Simulation summary

[r2SCAN meta-GGA] tetragonal RuO2 in I4_1/amd, no. 141: density = 6.15 g/cm³, energy above competing phases = 223 meV/atom, cohesive energy = 4.96 eV/atom, states at Fermi level = 0.25 per eV per atom [experimental value: RuO2 (P42/mnm): density 7 g/cm³, cohesive energy 5.02 eV per atom (heats of formation)]
[r2SCAN+rVV10] GeF4 in I-43m: density = 3.37 g/cm³, energy above competing phases = 25 meV/atom, cohesive energy = 4.07 eV/atom [experimental value: density 3.148 g/cm³ (solid)]
[r2SCAN meta-GGA] hexagonal ZnSmGe in P6_3/mmc, no. 194: density = 7.58 g/cm³, energy above competing phases = -85 meV/atom, states at Fermi level = 0.25 per eV per atom
[OFR2] orthorhombic MnCrAs2 in Pmn2_1, no. 31: density = 6.93 g/cm³, states at Fermi level = 0.32 per eV per atom
[r2SCAN meta-GGA] orthorhombic Au3Y4Ge in Amm2, no. 38: density = 8.88 g/cm³, energy above competing phases = 23 meV/atom, cohesive energy = 4.78 eV/atom, states at Fermi level = 0.76 per eV per atom
[r2SCAN+U] rhombohedral V6BaCs4O18 in R3c, no. 161: density = 3.73 g/cm³, energy above competing phases = -1 meV/atom
[r2SCAN meta-GGA] tetragonal Al2GeTe in I-42d, no. 122: density = 3.94 g/cm³, energy above competing phases = -5 meV/atom, cohesive energy = 3.60 eV/atom
[r2SCAN+rVV10] BeSiP2 in I-42d: density = 2.48 g/cm³, energy above competing phases = -154 meV/atom, cohesive energy = 4.41 eV/atom
[r2SCAN+rVV10] tetragonal Ni8Ge in I4/mmm, no. 139: density = 9.39 g/cm³, energy above competing phases = 35 meV/atom, cohesive energy = 4.90 eV/atom, states at Fermi level = 0.90 per eV per atom
[r2SCAN+rVV10] NbAu3 in P4/mmm: density = 16.47 g/cm³, energy above competing phases = 8 meV/atom, cohesive energy = 4.68 eV/atom, states at Fermi level = 0.53 per eV per atom
[r2SCAN meta-GGA] rhombohedral LaTlSe2 in R-3m, no. 166: density = 6.43 g/cm³, energy above competing phases = -30 meV/atom, cohesive energy = 4.44 eV/atom
[r2SCAN meta-GGA] monoclinic Sb5Se in Cm, no. 8: density = 6.44 g/cm³, energy above competing phases = 110 meV/atom, cohesive energy = 2.51 eV/atom, states at Fermi level = 0.34 per eV per atom
[r2SCAN meta-GGA] CsCl-type AlFe, no spin: density = 5.99 g/cm³, cohesive energy = 4.20 eV/atom, states at Fermi level = 1.362 per eV per atom [experimental value: AlFe (Pm-3m): density 5.56 g/cm³]
[r2SCAN meta-GGA] trigonal GaGeO3 in P-31m, no. 162: density = 5.08 g/cm³, energy above competing phases = 44 meV/atom, cohesive energy = 4.87 eV/atom
[r2SCAN+rVV10] Ba2CdBi2 in Cmc21: density = 6.80 g/cm³, energy above competing phases = -33 meV/atom, cohesive energy = 3.13 eV/atom
[r2SCAN meta-GGA] monoclinic Sc4MnS7 in Cm, no. 8: density = 3.33 g/cm³, energy above competing phases = 79 meV/atom, cohesive energy = 5.28 eV/atom